r²SCAN gives P_Si in zircon (ZrSiO4) (charge -1, atom: Si with 4 O at 1.67 to 1.71 Å and 1 P at 2.32 Å, 2.3 Å from the defect) a Si Bader charge q (ground state) of 3.14 e and a defect-induced change in the Bader charge on silicon of -0.05 e.
r2SCAN on r2SCAN+rVV10 geometries predicts that a surface Si atom (bonded to Si and 2 Ge, and to C of the adsorbate; 2.0 Å below the adsorbate-free surface's top heavy atom) beside reacted MgCp2 (turned into C10H10ClMg (with Cl from the slab, on Cl and Si)) on Si0.5Ge0.5(100)-(2×1), with one Cl on each dimer atom (coverage 0.82 per nm²) (remark: one random arrangement of the alloy; other products may be lower) has a ground-state QTAIM charge of Si of 1.05 e and a q_Bader(Si) with the core hole (hole charge included) of -0.08 e.
r2SCAN on r2SCAN+rVV10 geometries gives a surface Si atom (bonded to 3 N, and to I of the adsorbate; 0.3 Å below the adsorbate-free surface's top heavy atom) beside reacted SiH2I2 (split into H2ISi (on N and Si) and I (on Si)) on bare β-Si3N4(0001) (coverage 0.67 per nm²) (remark: the surface is metastable, as it has a lower form; other products may be lower) a ground-state QTAIM charge of Si of 2.85 e and a q_Bader(Si) with the core hole (hole charge included) of 2.52 e.
r2SCAN on r2SCAN+rVV10 geometries gives a surface Si atom (bonded to 3 Co and 2 Si, and to Cl of the adsorbate; 0.1 Å below the adsorbate-free surface's top heavy atom; one of 2 alike) beside intact adsorbed SnCl4 on bare CoSi2(111), ending in a Si-Co-Si trilayer (coverage 0.91 per nm²) (remark: partly dissociated, with a bond stretched by over 18%; at best metastable, as a reacted form is lower) a ground-state QTAIM charge of Si of 0.86 e and a q_Bader(Si) with the core hole (hole charge included) of -0.09 e.
r2SCAN on r2SCAN+rVV10 geometries predicts that a Si atom (in SiH; bonded to H, and to 3 Pd of the surface) of reacted SiH2I2 (split into SiH (on Pd), H (on Pd) and 2 × I (on Pd)) on clean Pd(111) (adsorbed at a surface density of 0.95 × 10¹⁴ per cm²) (remark: other products may be lower) has a ground-state QTAIM charge of Si of 1.83 e, a q_Bader(Si) with the core hole (hole charge included) of 0.62 e and a Bader electrons gained by the adsorbate upon core-hole creation (overestimates the charge transfer) of 1.89.
r²SCAN predicts that Si on As's site next to Si on As's site in zinc-blende GaAs (F-43m) (charge 0, atom: Si with 4 Ga at 2.38 to 2.45 Å, part of the defect) (remark: the ground state's spin is unsure) has a Si Bader charge q (ground state) of -0.11 e.
r²SCAN gives the C_P-Si_In associate in indium(III) phosphide (charge 0, atom: Si with 1 C at 1.87 Å and 3 P at 2.35 Å, part of the defect) a Si Bader charge q (ground state) of 2.03 e.
r2SCAN on r2SCAN+rVV10 geometries gives a surface Si atom (bonded to 3 Si, and to C of the adsorbate; 1.0 Å below the adsorbate-free surface's top heavy atom) beside intact adsorbed aniline on Si(111)-2×2 with adatoms plus rest atoms, clean (adsorbed at a surface density of 0.65 × 10¹⁴ per cm²) (remark: the real surface's full reconstruction is left out) a ground-state QTAIM charge of Si of 0.75 e and a q_Bader(Si) with the core hole (hole charge included) of -0.92 e.
r2SCAN on r2SCAN+rVV10 geometries gives a Si atom (bonded to N and 3 C) of intact adsorbed SiMe3(NMe2) on hexagonal La2O3 with a bare (0001) surface (adsorbed at a surface density of 0.83 × 10¹⁴ per cm²) (remark: a little less sure, as it converged slowly) a q_Bader(Si) with the core hole (hole charge included) of 2.07 e and a Bader electrons gained by the adsorbate upon core-hole creation (overestimates the charge transfer) of 0.09.
r2SCAN on r2SCAN+rVV10 geometries predicts that a surface Si atom (bonded to 4 Ni, and to N of the adsorbate; level with the adsorbate-free surface's top heavy atom) beside intact adsorbed NMe3 on clean NiSi(010) (Pnma setting, b the shortest axis) (adsorbed at a surface density of 0.89 × 10¹⁴ per cm²) (remark: the thin slab distorts; the surface is metastable, as it has a lower form) has a ground-state QTAIM charge of Si of 0.72 e and a q_Bader(Si) with the core hole (hole charge included) of 0.03 e.
r2SCAN on r2SCAN+rVV10 geometries predicts that a Si atom (bonded to 2 C and 2 Cl, and to O of the surface) of intact adsorbed SiMe2Cl2 on amorphous HfO2 with 6.7 OH per nm² (coverage 0.84 per nm²) (remark: one small patch, and a learned potential made the glass; at best metastable, as a reacted form is lower; a bond of the surface opens) has a ground-state QTAIM charge of Si of 2.85 e, a q_Bader(Si) with the core hole (hole charge included) of 2.10 e and a Bader electrons gained by the adsorbate upon core-hole creation (overestimates the charge transfer) of 0.28.
r²SCAN predicts that cleavage along a (100) plane doped with Si at N sites in titanium mononitride (Fm-3m, cubic) (Si coverage 2.79 nm⁻², i.e. 1 per 4 surface primitive cells, neutral supercell, cut at a 2.12 Å interplanar spacing, both faces Ti/N-terminated, pre-cleavage state with Si embedded in the bulk) has a partial charge on silicon from Bader analysis of -1.12 e, a shortest Si-Ti interatomic distance of 2.248 Å and an out-of-plane expansion at the sheet of 0.20 Å.
r2SCAN on r2SCAN+rVV10 geometries predicts that a Si atom (in SiH3; bonded to 3 H, and to O and 2 Cu of the surface) of reacted Si2H6 (split into SiH3 (on Cu and O) and SiH3 (on Cu)) on clean Cu2O(111) surface (adsorbed at a surface density of 0.81 × 10¹⁴ per cm²) (remark: another termination may be more stable; the surface is metastable, as it has a lower form; includes a rearrangement of the slab; other products may be lower) has a ground-state QTAIM charge of Si of 2.68 e, a q_Bader(Si) with the core hole (hole charge included) of 1.76 e and a Bader electrons gained by the adsorbate upon core-hole creation (overestimates the charge transfer) of 0.61.
r2SCAN on r2SCAN+rVV10 geometries gives a Si atom (bonded to 2 Cl, and to 3 Mo of the surface) of intact adsorbed SiCl2 on bare Mo(110) (coverage 0.89 per nm²) (remark: at best metastable, as a reacted form is lower) a ground-state QTAIM charge of Si of 0.72 e, a q_Bader(Si) with the core hole (hole charge included) of 0.12 e and a Bader electrons gained by the adsorbate upon core-hole creation (overestimates the charge transfer) of 1.21.
r²SCAN predicts that Si_Pt at the (111) CTB in platinum (Fm-3m, cubic) has a Bader charge on Si at the site closest to the fault plane of 1.41 e, a nearest-neighbor distance of Si on the site nearest the fault plane of 2.48 Å, a Bader charge of Si far from the fault of 1.07 e, a Si nearest-neighbour distance far from the fault plane of 2.712 Å and a defect relaxation volume away from the fault, in the bulk-like region of -2.9 Å3.
r2SCAN on r2SCAN+rVV10 geometries predicts that a Si atom (in a molecule with no bond to the surface; bonded to 2 H and 2 N) of intact adsorbed SiH2(NMe2)2 on α-cristobalite SiO2(101) with 4.9 single silanols per nm² (coverage 0.61 per nm²) has a ground-state QTAIM charge of Si of 2.84 e, a q_Bader(Si) with the core hole (hole charge included) of 2.40 e and a Bader electrons gained by the adsorbate upon core-hole creation (overestimates the charge transfer) of 0.08.
r2SCAN on r2SCAN+rVV10 geometries predicts that a Si atom (bonded to 3 N and C) of intact adsorbed SiMe(NMe2)3 on bare Cu(111) (coverage 1.14 per nm²) has a ground-state QTAIM charge of Si of 2.98 e.
r2SCAN on r2SCAN+rVV10 geometries predicts that a surface Si atom (bonded to 2 Si and 3 Ti, and to S of the adsorbate; 0.1 Å below the adsorbate-free surface's top heavy atom) beside reacted SOCl2 (split into S (on Si and Ti), O (on Si and Ti) and 2 × Cl (on Ti)) on clean C54-TiSi2(001) (adsorbed at a surface density of 0.64 × 10¹⁴ per cm²) (remark: the thin slab distorts; the surface is metastable, as it has a lower form; other products may be lower) has a ground-state QTAIM charge of Si of 0.06 e and a q_Bader(Si) with the core hole (hole charge included) of -0.73 e.
r²SCAN predicts that vacancy-mediated Si diffusion in Al1 Mo3 (Pm-3n, cubic) (starting from Si_Mo + V_Mo, lowest-energy pair with Si moved to the Al site) has a Bader charge of Si in the lowest-energy configuration of -0.83 e, a magnetic moment of the silicon atom in the minimum-energy configuration of 0 μB, a defect relaxation volume in the ground state of -5.8 Å3, a nearest silicon-aluminum separation in the lowest-energy state of 2.69 Å and a nearest silicon-molybdenum separation in the lowest-energy state of 2.71 Å.
r²SCAN gives the Mg_Al-Si_Al associate in aluminum nitride (charge 0, atom: Si with 4 N at 1.73 to 1.79 Å, part of the defect) a Si Bader charge q (ground state) of 3.02 e.
r²SCAN gives vacancy-mediated Si diffusion in niobium monocarbide (Fm-3m, cubic) (replacing niobium, with a niobium-site vacancy as its partner) a Bader charge of Si in the lowest-energy configuration of 2.55 e, a magnetic moment of the silicon atom in the minimum-energy configuration of 0 μB, a defect relaxation volume in the ground state of -6.5 Å3 and a nearest silicon-carbon separation in the lowest-energy state of 1.95 Å.
r²SCAN predicts that the Sc_Si-Vac_C associate in 4H-silicon carbide (4H polytype, -1 charge state, C site with 4 Si neighbors at 1.88–1.90 Å and Si site with 4 C neighbors at 1.88–1.89 Å) (remark: the ground state's spin is unsure; the vacancy's electrons may be shared out unevenly) has a Bader charge on a single Si atom at 2.2 Å from the defect centre of 1.62 e, an average partial charge from Bader analysis of 2 silicon atoms 2.3 Å away from the defect center of 1.94 e, an average partial charge from Bader analysis of 3 carbon atoms 2.6 Å away from the defect center of -2.63 e, a Bader charge on a single C atom at 2.9 Å from the defect centre of -2.73 e, a Bader charge on a single C atom at 3.0 Å from the defect centre of -2.64 e and a Bader charge on a single C atom at 3.1 Å from the defect centre of -2.65 e.
r²SCAN predicts that F on O's site next to Si on Hf's site in HfSiO4 (I41/amd) (charge +1, atom: Si with 5 O at 1.70 to 1.99 Å and 1 Si at 2.55 Å, part of the defect) has a Si Bader charge q (ground state) of 3.20 e and a defect-induced change in the Bader charge on silicon of 0.01 e.
r2SCAN on r2SCAN+rVV10 geometries predicts that a Si atom (in SiH2; bonded to 2 H, and to 2 O of the surface) of reacted SiH2I2 (split into SiH2 (on O) and 2 × I (on Zn)) on ZnO(0001) (wurtzite, hydroxylated, 5.6 bridging OH/nm²) (adsorbed at a surface density of 0.92 × 10¹⁴ per cm²) (remark: the slab has an unscreened polarization field; other products may be lower) has a ground-state QTAIM charge of Si of 2.94 e, a q_Bader(Si) with the core hole (hole charge included) of 2.53 e and a Bader electrons gained by the adsorbate upon core-hole creation (overestimates the charge transfer) of 0.49.
r²SCAN gives cobalt monosilicide (P213, cubic) (B20 prototype) a net Bader charge of Si on the site with 7 Co and 6 Si nearest neighbors of 0.56 e and a net Bader charge of Co on the site with 7 Si and 6 Co nearest neighbors of -0.56 e.